Computed values

When a Zn atom (bonded to 4 O; to 3 O without the defect; 3.53 Å from the defect) at an O vacancy holding one H (charge +1; as H on metal; the missing O was bonded to 2 In, 1 Ga and 1 Zn; nearest metals Ga at 1.8 Å, In at 2.2 Å, In at 2.6 Å, Zn at 3.6 Å and Zn at 3.7 Å) in amorphous InGaZnO4 of low density (5.53 g/cm³) is calculated with HSE06 on r2SCAN geometries (remark: such values missed their lab check; a learned potential made the glass; includes a lasting rearrangement of the glass), the quadrupole coupling C_Q of ⁶⁷Zn is -34.9 MHz.